Calculated properties

* Au6 Ba2 Cu1 Si1 [R-3m, rhombohedral]: DFT (r2SCAN) electronic density of states at the Fermi level N(E_F) 0.44 per eV per atom
* Sr2AlSn2 [Ibam]: DFT (r2SCAN) electronic density of states at the Fermi level N(E_F) 0.61 per eV per atom